Crystal & Space group & Case & Method & Remark & Result \\
\hline
CaZnO2 & C2/m & - & LDA & without LO-TO splitting & maximum zone-center phonon frequency (no LO-TO splitting) 527 cm^-1 \\
CoCl$_{2}$ & - & isolated sheet & r²SCAN & - & ionization potential 6.95 eV \\
MgCdSn$_{2}$Se$_{4}$ & Cmmm, #65 & -1.6% [001] uniaxial strain & PBE & - & mean atomic volume 25.0 A^3/atom \\
In$_{2}$GaAlS$_{6}$ & Cm, #8 & - & PBE & - & heat of formation -0.66 eV atom⁻¹ \\